When ordered In0.4Al0.6P in R3m ((10-10)-plane biaxial strain: -1.5%) is calculated with PBEsol, the effective mass of electrons is 0.36 m0.

We ran PBEsol on Ba3Sc2Bi4 in C2/m ((100)-plane biaxial strain: -0.75%) (remark: doubtful: the gap is so narrow that the bands may be inverted) and found that its effective mass of electrons is 1.19 m0.

When C4H2N4S4 in C2/c (at 4.5 gigapascals) is calculated with HSE06+D3 (remark: doubtful: two programs disagree under rVV10), the effective mass of electrons is 2.35 m0.

We ran r2SCAN on GaAl6NAs6 in Cm and found that its effective mass of electrons is 0.18 m0.